DFT (LDA) gives Sn substituting for Bi in Cs2LiBi [Cmcm] (1 in 8) (remark: doubtful: it includes the strain energy of another functional's geometry) a substitution energy E_sub of 1.57 eV.
DFT (r2SCAN) predicts that the neutral Mo vacancy (V_{Mo}) in W₃Mo [C2/m, no. 12] (32-atom cell) has a mean outward displacement of first-shell atoms from the defect site of -0.012 Å and a maximum atomic displacement in the host lattice of 0.036 Å.
hybrid DFT (HSE06) predicts that the Cd₂HgTe₃ (010) surface [Imm2, no. 44] (13.8 Å film) has a theoretical Eg^dir of 1.493 eV.
rev-vdW-DF2 gives a free-standing 2D crystal of BiIn₂SbTe₆ [Pm, no. 6] (1 layer) a ΔHf of -0.14 eV per atom.
DFT (PBEsol) predicts that the (110) surface of Ta3Au [P4/mmm] (4.8 Å film) has a surface energy γ of 2.27 J/m².
DFT (r2SCAN) gives Ag2InAsSe4 [Aem2] an atomic volume of 27.4 Å³/atom.
DFT (LDA) predicts that the (001) surface of In2GaAlSe6 [C2/c] (5.3 Å film) has an ionization potential (IP) of 5.53 eV.
BLYP gives the (11-20) surface of PdAg [P-6m2] (4.2 Å film) a density of states within about 0.2 eV of the Fermi energy of 0.847 states/eV per atom.